DFT results

Formula, Symmetry, Functional, Result
CsBr2Cl5, "P-1, triclinic", r2SCAN+rVV10, ρ_calc 3.25 g/cm3; signed distance to the hull of all other phases (positive above) 49 meV/atom; atomisation energy per atom 1.99 eV/atom
1T'''-molybdenum disulfide(0001) slab, -, r2SCAN+rVV10, surface energy σ 0.20 J/m²
CsCu2VTe4, C2, r2SCAN+rVV10, compression modulus 22 GPa
GaP3N6, "I-42d, tetragonal", r2SCAN, computed band-gap energy 3.60 eV